Simulation summary

According to ωB97M-V/C-PCM//B3LYP-D4, the aqueous cleavage of the Si-Si bond of Si(AsH2)(SiH3)(OH)-SiH3 (a cluster model of silicon with arsenic) by HF (3 further explicit waters, etchant at 1 mol/L, associative path) (remark: this method missed its lab check) has a Gibbs free energy barrier at 25 °C (largest rise from the reactants or any preceding minimum) of 107.6 kJ/mol and a log10(k_Eyring/s⁻¹) per bond at 25 °C with 1 mol/L etchant of -6.1.

According to optB88-vdW//rev-vdW-DF2, CH3 adsorbed on Al-terminated θ-CuAl2(001) precovered with 2.2 acac per nm² (1.83 nm² cell, acac: acetylacetonate) (remark: the same calculation in rev-vdW-DF2 missed its lab check on clean surfaces; the surface itself rearranges; the layer rearranges into a higher form than its reference, and a lower one may exist; the layer has a lower arrangement that the search missed; the clean surface's cell may differ in width) has a change in adsorption energy relative to the clean surface (positive = weaker binding) of 0.00 eV.

At the RPBE//rev-vdW-DF2 level, the reaction CH3CH2C(O)CCHC* + O* → CH3CHC(O)CCHC* + OH* on the Mo(110) surface (remark: not checked against measurements) shows a reaction energy with each species adsorbed separately of 1.09 eV.

At the ωB97M-V//ωB97X-D3(BJ) level, the gas-phase dissociation TiF4(OMe2)⁻ → TiF4⁻ + Me2O (remark: not checked against measurements) shows an E_diss at 0 K of 0.25 eV.

At the r2SCAN+rVV10 level, a free-standing (101) film of 16 cation layers cut from polar orthorhombic (Pca21) HfO2 (polar axis c, bare, faces named by its polarization as cut) (remark: not checked against measurements; the film left that phase as it relaxed, and what it became depends on the search; the phase may yet survive in DFT; a lower form may have been missed) shows a ⟨M–O⟩ bond length of 2-coordinated O at the negative polar (P⁻) termination of 2.00 Å, a ⟨q_Bader⟩ of O bound to 2 cations at the P− face of -1.26 e, a ⟨M–O⟩ bond length of 3-coordinated O at the negative polar (P⁻) termination of 2.10 Å and a ⟨q_Bader⟩ of O bound to 3 cations at the P− face of -1.31 e.

According to r2SCAN-D4//PBE0-D3(BJ), the gas-phase reaction GaCl2(NHEt) → GaCl2 + NHEt (remark: not checked against measurements) has a BDE at 298 K of 309.9 kJ/mol.

At the CCSD(T)//ωB97X-D3(BJ) level, the SiF3O⁺ + SiF3 + 2e⁻ channel in electron ionization of gas-phase (SiF3)2O (parent molecule: hexafluorodisiloxane) (remark: not checked against measurements) shows a thermochemical threshold at 0 K of 19.16 eV.

According to B2GP-PLYP-D3(BJ)//ωB97X-D3(BJ), ZrH2⁺ formation from gas-phase Zr(O)H2 (e⁻ + Zr(O)H2 → ZrH2⁺ + O + 2e⁻) (remark: not checked against measurements) has a thermochemical threshold at 0 K of 15.00 eV.